We ran r2SCAN on HfNi12Al3 (space group #123) and found that its Hf-5d N(E_F) per eV per Hf atom is 0.15, its Ni-3d N(E_F) per eV per Ni atom is 0.63 and its Al-3p N(E_F) per eV per Al atom is 0.12.
When Ba2GaGeTe5 (space group #36) is calculated with r2SCAN+rVV10, the Ba-5d N(E_F) per eV per Ba atom is 0.075, the Ga-4s N(E_F) per eV per Ga atom is 0.022, the Ga-4p N(E_F) per eV per Ga atom is 0.055, the Ge-4s N(E_F) per eV per Ge atom is 0.38, the Ge-4p N(E_F) per eV per Ge atom is 0.17 and the Te-5s N(E_F) per eV per Te atom is 0.006.
We ran r2SCAN on HfAu3 (space group #139) and found that its Hf-5d N(E_F) per eV per Hf atom is 0.98 and its Au-5d N(E_F) per eV per Au atom is 0.086.
When Ti2CoZn2 (space group #139) is calculated with r2SCAN, the Ti-3d N(E_F) per eV per Ti atom is 1.10, the Co-3d N(E_F) per eV per Co atom is 0.35 and the Zn-3d N(E_F) per eV per Zn atom is 0.014.
When Y2Pd3AuSi4 (space group #115) is calculated with r2SCAN, the Y-4d N(E_F) per eV per Y atom is 0.55, the Pd-4d N(E_F) per eV per Pd atom is 0.17, the Au-5d N(E_F) per eV per Au atom is 0.13 and the Si-3p N(E_F) per eV per Si atom is 0.30.
When MnCoPt6 (space group #12) is calculated with r2SCAN, the Mn-3d N(E_F) per eV per Mn atom is 0.23, the Co-3d N(E_F) per eV per Co atom is 0.58 and the Pt-5d N(E_F) per eV per Pt atom is 0.93.
When Ti2Pd5Pt5 (space group #12) is calculated with r2SCAN, the Ti-3d N(E_F) per eV per Ti atom is 0.45, the Pd-4d N(E_F) per eV per Pd atom is 0.68 and the Pt-5d N(E_F) per eV per Pt atom is 0.68.
When Ga2GeBi (space group #122) is calculated with r2SCAN+rVV10, the Ga-4s N(E_F) per eV per Ga atom is 0.017, the Ga-4p N(E_F) per eV per Ga atom is 0.34, the Ge-4s N(E_F) per eV per Ge atom is 0.009, the Ge-4p N(E_F) per eV per Ge atom is 0.56, the Bi-6s N(E_F) per eV per Bi atom is 0.006 and the Bi-6p N(E_F) per eV per Bi atom is 0.75.